Crystal, System, Method, Remark, Shortest Co-N distance (center to ligand) [Å], Longest Co-N distance (center to ligand) [Å], Smallest N-Co-N angle [degrees], Largest N-Co-N angle [degrees]
gaseous Co(iPr-amd)2⁻, "triplet, anion of: bis(N,N'-diisopropylacetamidinato)cobalt", ωB97X-D3(BJ), the ion is at best metastable, 2.014, 2.433, 59, 159